Computed values

1. InGaZnO4 quenched into the amorphous state at 270 K ps⁻¹, O atom (bonded to 2 In and 2 Ga; 2.64 Å from the defect) at an O vacancy (charge 0; the missing O was bonded to 2 In and 1 Ga; nearest metals In at 1.7 Å, In at 2.1 Å, Ga at 2.4 Å, Ga at 3.1 Å and Ga at 3.4 Å): DFT (r2SCAN) (remark: not checked against measurements; a learned potential made the glass; the structure isn't a minimum in HSE06; with the core hole its sign may differ) O 1s BE shift (initial state only) vs. mean O BE of the defect-free film 0.73 eV, initial-state O 1s core-level binding energy shift relative to the same atom in the defect-free structure 0.44 eV
2. a-SiO2 with a surface OH coverage of 4.1 per nm², reaction [C4H9O3P]H* + Hf(MeCp)2Me(OMe) → [C4H9O3P]Hf(MeCp)2(OMe)* + CH4 (Hf(MeCp)2Me(OMe) = methoxo(methyl)bis(methylcyclopentadienyl)hafnium) at a full inhibitor layer of butylphosphonic acid (bound by BuPO3H2 + OH* → PC4H10O3* + H2O; 3.4 per nm²), in-plane cell area 1.45 nm², pressure of the gas 10 Pa: transition-state theory on ωB97M-V//r²SCAN+rVV10 (remark: not checked against measurements; from a constrained structure, not a true saddle; one patch of a glass that a learned potential made; the slab has a lower form; the top may be a constrained point on the way into the layer; with estimated vibrations) Arrhenius activation energy for reaction from the adsorbed state (250 °C) 1.28 eV, log10 of the forward rate constant from the adsorbed state (s⁻¹) at 250 °C -1.1, log10 of the reaction probability at 250 °C -10.9